| formula | space group | case | theory | remark | result |
|---|---|---|---|---|---|
| gas-phase reaction Al(CH3CH(CH3)O)(CH3)2 + Si(OCH3)(OSiH3)3 → Al(OSi(OSiH3)3)(CH3)2 + CH3CH(CH3)OCH3 | - | second reactant: a molecular model of a methoxy group; surface modeled: silica | PBE0-D3(BJ)//ωB97X-D3(BJ) | not checked against measurements; the new group bends back onto the metal, which a surface may not allow | enthalpy change of the reaction at 298 K -47.6 kJ/mol |
| Si2N2O | Cmc21 | Cu on Si's site, charge 0, spin 3/2, about C1 symmetry, nucleus: O with 1 Si at 1.60 Å and 1 Cu at 1.81 Å, 1.81 Å from the atom with the most spin | HSE06 | - | ¹⁷O principal hyperfine coupling constant (smallest in magnitude) -6.77 MHz; ¹⁷O A-tensor eigenvalue of intermediate magnitude -18.2 MHz; ¹⁷O principal hyperfine coupling constant (largest in magnitude) -26.1 MHz; core correction A$_{1c}$ to the ¹⁷O Fermi-contact hyperfine coupling 8.13 MHz |
| formation of 2 H* from surface-bound H$_{2}$ on the (111) facet of Ir with CH$_{2}$CHCH$_{2}$ already adsorbed at an areal density of 1.9 nm⁻² | - | 1.03 nm² cell | rev-vdW-DF2 | this method missed its lab check on clean surfaces' barriers; the saddle is mainly another motion than the bond's breaking | intrinsic activation energy of the surface step, from the adsorbed reactant 0.14 eV; reverse activation energy relative to the separately adsorbed products 0.95 eV; transition-state energy referenced to the vapor-phase reactant 0.06 eV |
| CoAl (cobalt aluminide) | #221 | unsupported (100) film with a thickness of 0.42 nm, made, 3 atomic layers, both faces Al-terminated, 300 K, current along [010] | r²SCAN on rescaled PBEsol geometries | not checked against measurements | ballistic conductance per unit width 5.35 G₀/nm; ballistic Landauer conductance per cross-sectional area G/A 0.979 ×10¹⁵ S/m²; ballistic conductance per unit area relative to bulk 2.35; conductivity ratio σ/σ$_{bulk}$ assuming equal, constant relaxation times 3.72; majority-spin ballistic conductance fraction G$_{maj}$/(G$_{maj}$ + G$_{min}$) 85 % |
| a-InGaZnO (In:Ga:Zn = 3:1:2) | - | O atom (bonded to 3 In and 1 Zn; 2.68 Å from the defect) at an O vacancy holding one H (charge +1; as H on metal; the missing O was bonded to 2 In and 2 Zn; nearest metals Zn at 1.8 Å, In at 2.1 Å, In at 2.5 Å, Zn at 2.6 Å and In at 3.1 Å) | r2SCAN | such values missed their lab check; a learned potential made the glass | nuclear quadrupole coupling constant C_Q of ¹⁷O -2.50 MHz; asymmetry parameter of the nuclear quadrupole interaction 0.32 |
| clean TiN(100) versus NH$_{2}$/NH-terminated amorphous Si$_{3}$N$_{4}$ (4.3 and 4.3 nm⁻², respectively) | - | initial uptake of (2,4-dimethylpentadienyl)(ethylcyclopentadienyl)ruthenium after the inhibitor pyridine (100 Pa; a layer with a one-molecule gap in each cell wherever it stays), precursor at 10 Pa | transition-state theory on r²SCAN+rVV10 (no better than guessing on published processes) | this method missed its lab check on sticking probabilities; first steps on ideal surfaces, not a film's selectivity; one patch of a glass that a learned potential made; the limits are for a further step that takes 1 s or no time; the slab has a lower form; this approach missed its lab check on selectivity; uptake on Si3N4 may be too low; uptake on TiN(100) may be too low | lower-bound log₁₀ uptake-rate ratio, TiN(100)/Si$_{3}$N$_{4}$, at 150 °C -62.5; upper bound on log10(r_TiN(100)/r_Si$_{3}$N$_{4}$) at 150 °C -54.8 |
| hole-induced peroxide defect (self-trapped holes, net charge +2) in amorphous InGaZnO$_{4}$ generated by melt quenching at 270 K/ps | - | - | HISS | a learned potential made the glass; not checked against measurements, and a related check on crystals missed | standard deviation of the (+2/0) charge transition level across sites at the top of the valence band 0.07 eV; standard deviation of the (+2/0) charge transition level above the VBM, across sites at the top of the valence band 0.15 eV |
| a-SiO$_{2}$ slab with 4.1 surface OH per nm² | - | reaction O-H* + Ru(EtCp)2 → O-Ru(EtCp)* + EtCpH (Ru(EtCp)2 = bis(ethylcyclopentadienyl)ruthenium) at a full inhibitor layer of CF3COOH (bound by CF3COOH + OH* → C2O2F3* + H2O; 3.4 per nm²), less one molecule per cell,, 1.45 nm² cell, gas at 10 Pa | transition-state theory on rev-vdW-DF2//r²SCAN+rVV10 | not checked against measurements; an unconfirmed saddle; one patch of a glass that a learned potential made; the separated products may be too high; the slab has a lower form; with estimated vibrations | log10(r$_{net}$ / s⁻¹) per site at 150 °C, competing reactions neglected -26.4; log10(r$_{net}$ / s⁻¹) per site at 250 °C, competing reactions neglected -22.0; log10(r$_{net}$ / s⁻¹) per site at 350 °C, competing reactions neglected -19.0 |
| BCl/Ru(0001) | - | - | r²SCAN+rVV10//rev-vdW-DF2 | the same calculation in rev-vdW-DF2 missed its lab check | formation energy (gas-phase references: BH$_{3}$, HCl, H$_{2}$) -2.70 eV |
| InP (F-43m) with Se on 3.12% of the P sites (6.1×10²⁰ cm⁻³) | - | periodic array of neutral dopants, at the undoped r2SCAN+rVV10 lattice, no spin-orbit coupling | TASK on r²SCAN geometries | the same calculation in HSE06 missed its lab check; the sampled k-points may miss some valleys | E$_{F}$ − E$_{V}$ 2.540 eV; increase in the optical gap ΔE$_{g}$,opt 0.802 eV; optical m* for n-type carriers 0.285 m_0; plasma energy E$_{p}$ without background dielectric screening 1.72 eV |
| amorphous Si3N4 with 4.3 NH2 and 4.3 NH per nm² | - | reaction N-H* + SiMe2(tBu)(NMe2) → N-SiMe2(tBu)* + HNMe2 (SiMe2(tBu)(NMe2) = (tert-butyl)(dimethylamino)dimethylsilane), 1.16 nm² cell | optB88-vdW//r²SCAN+rVV10 | not checked against measurements; its edge-sharing tetrahedra may be unusually reactive; one patch of a glass that a learned potential made; the slab has a lower form | energy change of reaction from isolated reactants to adsorbed products -1.07 eV; ΔE, separated reactants → separated products -0.63 eV; E$_{des}$ of the gaseous product 0.43 eV |
| Gd-substituted wurtzite AlN (16.7% cation-site substitution) | - | (0001) film at +1% biaxial strain, one quasi-random Al40Gd8N48 cell | r²SCAN+rVV10 | - | mean q$_{B}$(Al) 2.49 e; mean q$_{B}$(Gd) 1.88 e; mean q$_{B}$(N) -2.38 e |
| hydrogenated a-SiC containing 42 atom % H (Si$_{40}$C$_{44}$H$_{60}$ supercell) | - | reaction Si-CH3 + H2 → Si-H + CH4 of one molecule with one Si-CH3 bond, at one 1.86 Å bond picked as typical, with the attacked Si bonded to 4 C, and the leaving C to 3 H and 1 Si at angles of 107°, 113° and 114° to the bond | rev-vdW-DF2 on r²SCAN+rVV10 geometries | the same calculation in r2SCAN+rVV10 missed its lab check on reaction energies; the glass is a bond-switching model | reaction energy (relative to the gas-phase molecule and pristine glass, by-product in the gas phase, negative if exothermic) -0.21 eV |
| zb-Ga$_{0.75}$Sc$_{0.25}$N:Gd with Gd on 8.33% of cation sites | - | stress-free, one quasi-random Ga32Sc12Gd4N48 cell | r²SCAN+rVV10 | - | volume per cation 25.14 Å³ |
| fragmentation of an isolated CF$_{2}$ICF$_{2}$I molecule into CF$_{2}$I⁻ and CF$_{2}$I upon electron attachment | - | parent molecule: tetrafluoro-1,2-diiodoethane | r²SCAN-D4//ωB97X-D3(BJ) | not checked against measurements | 0 K thermochemical threshold energy 0.96 eV |
| 4H-silicon carbide | - | Ca on the Si site (Ca$_{Si}$), on the quasi-cubic site of Si, net spin 1 μB at charge -1 and 0 μB at charge -2 | HISS + one-dimensional multiphonon theory with HSE06 coupling | from an extrapolated curve; other routes probably dominate; depends on where the coupling is taken; such values missed their lab check badly, and real capture can be far faster | direct MPE hole capture cross section at 300 K (initial charge -2) 3e-19 cm² |
| wet-etch step in which HF and H$_{3}$O⁺ in water jointly break the Si-O bond of the SiO$_{2}$ cluster model SiF$_{3}$-OSi(OH)$_{3}$ | - | 3 further explicit waters, etchant at 1 mol/L, its parts already together, associative path | PBE0-D3(BJ)/SMD//B3LYP-D4 | this method missed its lab check | Gibbs free energy of the reactant complex relative to the separated reactants at 25 °C 20.8 kJ/mol; activation free energy from the separated reactants to the first transition state (Si–F bond formation) at 25 °C 37.0 kJ/mol; ΔG(INT1, adduct) at 25 °C relative to separated reactants 19.0 kJ/mol; G(TS2) − ΣG(isolated reactants) for the Si–O bond-forming step at 25 °C 47.1 kJ/mol; relative Gibbs energy of the adduct INT2 (25 °C, separated reactants as zero) 35.9 kJ/mol; Gibbs energy ΔG of transition state 3 (hydrogen transfer step) with respect to infinitely separated reactants at 25 °C 37.6 kJ/mol |
| gas-phase reaction TeCl(NH2) → TeCl + NH2 | - | - | PBE0-D3(BJ) | not checked against measurements; spin-orbit coupling is treated only roughly | bond dissociation enthalpy (BDE) at 298 K 231.9 kJ/mol; entropy change of the reaction at 298 K and 1 bar 142 J/(mol K) |
| Hf$_{0.5}$Zr$_{0.5}$O$_{2}$ in the tetragonal P42/nmc structure with Ba replacing 3.12% of the cations, charge-balanced by vacancies on 1.56% of the O sites | - | clamped to the polar phase's (111) plane at -1% biaxial strain, in its own lowest orientation, one quasi-random Zr16Hf15BaO63 cell | r²SCAN+rVV10 | not checked against measurements; the tetragonal cell is distorted, and is tetragonal only on average | average high-frequency dielectric constant ε$_{∞}$ 4.90 |
| gaseous WH2Cp2 | - | - | ωB97X-D3(BJ) | - | dipole moment 1.55 D |
| a-Al$_{2}$O$_{3}$ slab with 7.2 surface OH per nm² | - | reaction Ti(NMe2)4 → TiC8H24N4(H)* (in which the surface's O-H bond parts, with what it took from the surface in brackets; Ti(NMe2)4 = tetrakis(dimethylamido)titanium), 1.11 nm² cell | optB88-vdW//r²SCAN+rVV10 | not checked against measurements; one patch of a glass that a learned potential made; the slab has a lower form | energy change of reaction from isolated reactants to adsorbed products -2.28 eV |
| diamond cubic silicon | - | substitutional Rh (Rh$_{Si}$), charge 0, spin 1/2, about C3v symmetry, nucleus: Si with 1 Rh at 2.34 Å and 3 Si at 2.34 Å, with the most spin | HSE06 | sensitive to the k-mesh; the isotropic part lacks core polarization | weakest principal silicon-29 hyperfine coupling -63.7 MHz; ²⁹Si principal hyperfine coupling constant (intermediate in magnitude) -63.7 MHz; ²⁹Si A-tensor eigenvalue of greatest magnitude -148 MHz |
| a-InGaZnO (In:Ga:Zn = 2:1:1) | - | O atom (bonded to 3 In and 1 Ga; 3.46 Å from the defect) at interstitial H (charge -1; as a hydroxyl; nearest metals Ga at 2.5 Å, Ga at 2.6 Å, In at 2.7 Å, In at 2.7 Å and In at 2.8 Å) | r2SCAN | not checked against measurements; a learned potential made the glass; metals trap two of the electrons, and in HSE06 such forms are almost never as stable as charge +1; includes a lasting rearrangement of the glass; without the cell's charged background, about 0.2 eV higher per unit of positive charge; with the core hole its sign may differ | initial-state O 1s core-level binding energy shift relative to the O average in the defect-free film -0.12 eV; initial-state O 1s core-level shift (CLS) from the same atom's binding energy in the pristine structure 0.19 eV |
| gaseous InCp | - | name: (cyclopentadienyl)indium | ωB97M-V without VV10//ωB97X-D3(BJ) | - | dipole moment 0.88 D |
| Ti$_{6}$O | #163 | r2SCAN structure | LAK + Boltzmann transport with a constant mean free path | the same calculation in r2SCAN missed its lab check | apparent carrier concentration from the magnitude of the mean Hall coefficient at 295 K 2.59 ×10²² cm⁻³; carrier Hall mobility normalised to a mean free path of 1 nm at 295 K 1.01 cm²/Vs |
| one Mo adatom on Mo(110) with substitutional Cu at x = 0.25 in the first atomic layer | - | - | transition-state theory on PBEsol with r²SCAN+rVV10's prefactor | not checked against measurements; the added element's arrangement is assumed | single-path hopping rate in the most favorable direction at 25 °C 0.00014 s⁻¹; single-path hopping rate in the most favorable direction at 100 °C 0.25 s⁻¹; single-path hopping rate in the most favorable direction at 250 °C 1300 s⁻¹; single-path hopping rate in the most favorable direction at 400 °C 140000 s⁻¹ |
| the gas-phase ion-pair formation e⁻ + TiCpMe → TiCp⁺ + CH3⁻ + e⁻ | - | - | CCSD(T)//ωB97X-D3(BJ) | not checked against measurements | 0 K thermochemical threshold energy 8.58 eV |
| gas-phase dissociative ionization e⁻ + 4-FC6H4NH2 → C6H4F⁺ (SMILES Fc1cc[c]cc1) + NH2 + 2 e⁻ | - | parent molecule: 4-fluoroaniline | r²SCAN-D4//ωB97X-D3(BJ) | - | 0 K thermochemical threshold energy 12.75 eV |
| ScAl$_{7}$N$_{8}$ | #8 | Ru on the Sc site (Ru$_{Sc}$), an ordered alloy | r2SCAN | - | nearest-neighbour Ru–N distance, charge state 0 2.00 Å; off-center displacement of Ru (charge state 0) 0.18 Å; nearest-neighbour Ru–N distance, charge state -2 2.13 Å; off-center displacement of Ru (charge state -2) 0.38 Å |
| the reaction Hf(N(CH3)2)2(NH)* → Hf(N(CH3)2)(NH)* + N(CH3)2* on Hf/N-terminated HfN(100) | - | - | rev-vdW-DF2 | the program warned about an electronic state | r(Hf···N) of the scissile bond in the transition structure 3.47 Å; magnitude of the imaginary vibrational wavenumber at the saddle point, slab kept rigid 79 cm-1; Bader charge on the adsorbate in the transition state (net) -0.92 e; ZPE correction to E$_{a}$,fwd -0.07 eV |
| reaction AlH2(Cp)* → AlH(Cp)* + H* on Al-terminated Al3Ta(110) | - | - | r²SCAN+rVV10//rev-vdW-DF2 | this method puts whole depositions too far uphill | ΔE$_{rxn}$ (species adsorbed separately) 0.83 eV |
| the gas-phase dissociative electron attachment e⁻ + HfI(NMe2)2 → Hf(NMe2)2 + I⁻ | - | - | PBE0-D3(BJ)//ωB97X-D3(BJ) | not checked against measurements | 0 K thermochemical threshold energy 0.92 eV |